First-principles data

- TiMoN2 (P-6m2, no. 187), Nb substitutional on Ti (Nb_Ti), 25% Nb-doped: rSCAN D(E) averaged from about 0.4 eV below to about 0.4 eV above EF 0.236 states/eV per atom
- SnC (tin carbide) (P3m1, no. 156): PW91 D(E) averaged from about 0.4 eV below to about 0.4 eV above EF 0.111 states/eV per atom
- Ta3SeS5, freestanding sheet: GGA-PBEsol (remark: doubtful) D(E) averaged from about 0.4 eV below to about 0.4 eV above EF 0.610 states/eV per atom
- MnP-type chromium phosphide (Pnma, no. 62), (010)-oriented surface, thickness t = 9.1 Å: GGA-PBEsol (remark: doubtful) average nearest-neighbor distance 2.245 Å, slab thickness d between the centres of the outermost atoms 7.557 Å, shortest interatomic distance 2.180 Å
- SnGe3Si2N8 (Pm, no. 6), neutral missing N atom (v_N) (site 8 of 8), vs. pure elements, 28 atoms/cell: PET-OMat-S (machine-learned potential) formation enthalpy 3.69 eV
- rhombohedral Sb2Te3 (R-3m), Mg substituting for Sb, 7.14% Mg: r2SCAN+D3(BJ) lattice parameter along the a axis 4.257 Å, c lattice constant 30.84 Å, mean distance between the dopant and its 6 nearest neighbours 2.982 Å, ΔV/V (per-atom volumes) -1.321 %
- Mn2ZnAl (P4/mmm, no. 123), (110)-oriented surface, thickness t = 3.8 Å: PET-OMat-S (machine-learned potential) surface energy per unit area 1.64 J/m²
- WGeSi (I4mm, no. 107), (110)-oriented surface, thickness t = 9.3 Å: GGA-PBE surface energy per unit area 1.92 J/m²